DFT results

RPBE//rev-vdW-DF2 predicts that adsorbed NH<sub>2</sub> + adsorbed O → adsorbed NH + adsorbed OH on Al-terminated Ni<sub>2</sub>Al<sub>3</sub>(10-11) (remark: not checked against measurements) has an energy of reaction with all species adsorbed separately of 0.70 eV.

HSE06 on r²SCAN geometries predicts that an O atom (bonded to 2 In and 1 Zn; 3.87 Å from the defect) at interstitial H (charge -1; as H on metal; nearest metals In at 1.8 Å, In at 2.0 Å, Zn at 2.9 Å, Zn at 3.1 Å and In at 3.4 Å) in amorphous In-Zn oxide (In:Zn = 2:1) (remark: such values missed their lab check; a learned potential made the glass; usually not the lowest form at this charge) has an electric quadrupole coupling constant C_Q of the O-17 nucleus of 3.91 MHz.